non-crystalline In–Ga–Zn oxide with [In]:[Ga]:[Zn] = 4:1:1, O atom (bonded to 2 In and 1 Ga; 2.82 Å from the defect) at interstitial H (charge -1; as H on metal; nearest metals In at 1.9 Å, In at 2.1 Å, In at 2.9 Å, In at 3.0 Å and Zn at 3.4 Å) / r2SCAN (remark: not checked against measurements; a learned potential made the glass; usually not the lowest form at this charge; without the cell's charged background, about 0.2 eV higher per unit of positive charge; with the core hole its sign may differ) / O 1s binding energy shift in the initial-state approximation, relative to the O mean in the pristine film 0.07 eV / initial-state O 1s core-level binding energy shift relative to the same atom in the defect-free structure -0.24 eV
ruthenium (space group P6₃/mmc), free-standing (0001) slab, 2.35 nm thick,, 11 atomic layers, 300 K, current along [11-20] / PBEsol on rescaled r2SCAN geometries (remark: not checked against measurements) / ballistic conductance per unit width G/W 45.9 G₀/nm / ballistic Landauer conductance per cross-sectional area G/A 1.53 ×10¹⁵ S/m² / ratio of ballistic conductance per cross-sectional area to that of the bulk 1.04 / (σ/τ)/(σ/τ)_bulk at equal constant τ 0.931
silanol-terminated SiO₂(101) in the α-cristobalite structure, αOH = 4.9 OH/nm² (single silanols only), reaction O-Hf(NEtMe)3* + MeNH2 → O-Hf(NHMe)(NEtMe)2* + HNEtMe (co-reactant's ligand exchange; following O-H* + Hf(NEtMe)4 → O-Hf(NEtMe)3* + HNEtMe; the grafted Hf is bonded to one O and one OH of the surface), 1.63 nm² cell / r2SCAN+rVV10 (remark: this method missed its lab check on barriers; a barrierless path may exist; a lower path may exist) / ΔE‡ (from the adsorbed state) 1.09 eV / transition state energy with respect to the isolated reactants 0.26 eV
amorphous InGaZnO₄, Ga atom (neighbours O at 1.84, 1.84 and 1.90 Å; nearest metal Zn at 3.03 Å; 1.73 Å from the defect) with the most spin in its sphere at an O vacancy (charge +1; the missing O was bonded to 1 Ga and 2 Zn; nearest metals Ga at 1.7 Å, Zn at 2.1 Å, Zn at 2.4 Å, Ga at 3.2 Å and Ga at 3.4 Å) / HSE06 on r2SCAN geometries (remark: a learned potential made the glass; it may ionize in a larger cell; this form is never the stable one in HSE06) / spin-up minus spin-down s-electron count in the atomic PAW sphere 0.110 electrons / p contribution to the atom's net spin in its projector augmented-wave (PAW) sphere 0.098 electrons / d component of the site-projected spin magnetisation (PAW sphere) 0.008 electrons